First-principles data

We ran r2SCAN ΔSCF on r2SCAN+rVV10 geometries on a Si atom (bonded to 2 N and 2 C) of intact adsorbed SiMe2(NMe2)2 on bare Al(111) (coverage 0.91 per nm²) (remark: not checked against measurements) and found that its initial-state part of the Si 2p3/2 shift (relative to Si bonded to 2 N and 2 C in gaseous SiMe2(NMe2)2, after adding the adsorbate-free surface's work function) is 1.87 eV.

We ran DD-PBE0 on HSE06 geometries on Ir at an interstitial site in alpha-aluminum(III) oxide [R-3c] (charge +2, spin 1/2, about Ci symmetry, nucleus: Ir with 6 O at 2.03 to 2.22 Å and 2 Al at 2.29 Å, part of the defect and with the most spin) (remark: transition-metal guests' couplings missed their lab check; the orbital term is left out, and may be large; the isotropic part lacks core polarization) and found that its anisotropic ¹⁹³Ir hyperfine constant b (A∥ = a + 2b) is 17.5 MHz.

We ran HSE06 (partly with r2SCAN force constants) + T-matrix and Boltzmann transport on Al at an interstitial site in diamond cubic elemental silicon (charge state +2, 1 unpaired electron, free-carrier scattering neglected, defect concentration 1 × 10²⁰ cm⁻³) (remark: the same calculation in r2SCAN missed its lab check on dopants that give free carriers; leaves out scattering by the defect's spin or reorientation) and found that its phonon thermal conductivity at 300 K with mean free paths limited to 20 nm by boundary scattering is 14.0 W/m-K, its phonon thermal conductivity at 300 K with mean free paths limited to 100 nm by boundary scattering is 29.2 W/m-K and its phonon thermal conductivity at 300 K with mean free paths limited to 1000 nm by boundary scattering is 54.2 W/m-K.

We ran DD-RSH-CAM on Mn at an interstitial site in cubic gallium(III) antimonide (remark: an unsure finite-size correction; a lower state may be missing; spin-orbit coupling matters here, and is left out; a less sure level; less sure for a partly filled d or f shell; a charge may not be stable; this method missed its lab check) and found that its double donor level (+/2+) above E_v is 0.89 eV and its double donor level (+/2+) below E_c is 0.12 eV.

When the reaction CoCp(CO)2* → Co(CO)2* + (Cp)* on Si-terminated CoSi2(111) precovered with 6.1 Co per nm² (1.49 nm² cell) is calculated with r2SCAN+rVV10//rev-vdW-DF2 (remark: the same calculation in rev-vdW-DF2 missed its lab check on clean surfaces' barriers; may include the slab's own magnetism; DFT didn't follow the whole path; the clean surface's value is doubtful), the change in apparent activation energy relative to the clean surface, both measured from the gas phase is -1.83 eV.

We ran optB86b-vdW on a bilayer of GaSe-type Ga2SSe (S-Ga-Ga-Se from the bottom) in AbbA BaaB stacking (stacking listed bottom to top, anions in uppercase) (remark: not checked against measurements) and found that its VB edge position relative to E_vac on the upper side is -5.622 eV and its E_C − E_vac,top is -3.941 eV.

We ran PBEsol on diffusion of fluorine atoms along the Σ9 coincidence-site-lattice symmetric tilt boundary (114)[1-10] in fcc iridium (remark: the same calculation in r2SCAN missed its lab check) and found that its relative energy of substitutional F, referenced to the most stable F state there is 0.00 eV, its energy of the F–vacancy pair on the Ir lattice sites above the F ground-state configuration there is 0.75 eV and its energy of the F interstitial relative to the lowest-energy F configuration there is 0.57 eV.

We ran r2SCAN ΔSCF on HSE06 geometries on an added S atom (bonded to 1 O at 1.67 Å, 1 Al at 2.32 Å, 1 Zn at 2.55 Å and 1 In at 2.64 Å; 1.4 Å into the amorphous InGa3Zn2O8 from the interface) at an O vacancy with added S (charge +2; 1.4 Å into the amorphous InGa3Zn2O8 from the interface) in a stack of amorphous Al2O3 on amorphous InGa3Zn2O8 (remark: atoms' shifts narrowly missed their lab check; one small model of the interface; includes a wider rearrangement of the stack; an unsure alignment; atoms move off their sites) and found that its S 2p3/2 photoelectron binding energy E_b (from the a-InGa3Zn2O8 valence-band top, scale anchored to one experimental line) is 162.20 eV.

When interstitial H (charge -1; 2.0 Å into the amorphous SiO2 from the Si0.75Ge0.25/SiO2 interface at the channel's lower face; nearest its centre are H at 0.0 Å, Si at 1.5 Å and O at 2.5 Å) in a stack of HfO2/SiO2 on Si0.75Ge0.25(001) strained to Si is calculated with PBEsol on HSE06 geometries (remark: atoms' shifts narrowly missed their lab check; one small model of the interface; the alloy is an ordered stand-in; atoms move off their sites), the defect-induced O 1s BE shift without final-state effects (one atom 3.7 Å from the defect center, lower signed value of the 2 site types there) is -0.27 eV, the initial-state O 1s core-level shift (CLS) in binding energy due to the defect for a single atom at 3.7 Å from its centre (higher in value of 2 inequivalent sites there) is -0.07 eV and the defect-induced Si 2p core-level binding-energy shift without final-state effects, for an individual atom 3.7 Å from the defect centre is 0.02 eV.

When Ge-Si bond breaking by H2O, with assistance from NH3, in the water-solvated Ge(SiH3)2(OH)-SiH3 cluster model of SiGe (3 added explicit waters, c(etchant) = 1 mol/L, along the associative path) is calculated with PBE0-D3(BJ)/SMD//B3LYP-D4 (remark: this method missed its lab check; ωB97M-V's barriers for Ge and SiGe are far above those from measured etch rates), the ΔG‡(25 °C, largest rise from reactants or any earlier minimum) is 117.2 kJ mol⁻¹ and the base-10 logarithm of the per-bond Eyring rate in s⁻¹ at 25 °C and an etchant concentration of 1 mol L⁻¹ is -7.7.

We ran r2SCAN+rVV10//rev-vdW-DF2 on the decomposition of SiH2Br* to SiHBr* and H* on the Sc/Si-terminated (010) surface of ScSi indexed with c < a < b (remark: not checked against measurements; a bond is so stretched that an adsorbate may be little more than its pieces) and found that its Δ_rE for separately adsorbed species is 0.67 eV.

We ran ωB97M-V/SMD//B3LYP-D4 with no outer waters on aqueous [RuO2(C2O4)(H2O)] (trigonal bipyramidal, triplet, ligand bound by 2 carboxyl O; ligand, in any protonation state: oxalate) and found that its E(HOMO) is -10.529 eV, its LUMO energy (may be a diffuse state) is -2.513 eV, its continuum-model energy of solvation is -133.5 kJ mol⁻¹ and its μ is 13.57 D.